DFT results

formula	symmetry	functional	shear modulus [GPa]	Young's modulus [GPa]	Poisson ratio	density [g/cm³]	hydrostatic bulk modulus [GPa]	universal anisotropy index	experiment
ScZr12Al3	P4/mmm	r2SCAN meta-GGA	49.2	126	0.28	5.86	95.5	0.64	-
211 MAX phase chromium aluminum carbide	-	r2SCAN meta-GGA	134	317	0.18	5.27	167	0.01	shear modulus 116 GPa (sample of density 5.1 g/cm3), Young's modulus 288 GPa (211 MAX phase), Poisson's ratio 0.2, density 5.24 g/cm³ (theoretical (X-ray) density), bulk modulus 166 GPa (anvil cell compression)
BaFeO₆Te	P312	r2SCAN+U	39.4	104	0.31	5.14	88.9	1.2	-
GeNi₂Sc₅	I4/mcm	r2SCAN meta-GGA	28.1	76.1	0.35	4.60	86.2	0.79	-